Calculated properties

We ran r2SCAN on Er$_5$GeS$_5$ (C2/m) and found that its phonon-limited resistivity at 300 K along the most conductive direction (r2SCAN, with any spin-orbit correction) is 23.93 uOhm cm.